Computed values

transition-state theory on rev-vdW-DF2//r2SCAN+rVV10 run on Cl/α-cristobalite SiO₂(101) at a coverage of 4.9 nm⁻², etch step (*O)2SiCl2 + HCl(g) → (*O)SiCl3 + *OH (HCl breaking the Si-O back bond; once the site has reacted with 1 HCl), 1.63 nm² cell (remark: r2SCAN+rVV10 missed its lab check on barriers) finished: base-10 logarithm of the reaction rate in s⁻¹ per unoccupied site, starting from the gaseous reactant at 1 Torr and 25 °C = -21.8, base-10 logarithm of the reaction rate in s⁻¹ per unoccupied site, starting from the gaseous reactant at 1 Torr and 250 °C = -11.7, base-10 logarithm of the reaction rate in s⁻¹ per unoccupied site, starting from the gaseous reactant at 1 Torr and 600 °C = -6.2, log10 of the rate constant in s⁻¹ for passage from the adsorbed state through the TS at 25 °C = -14.3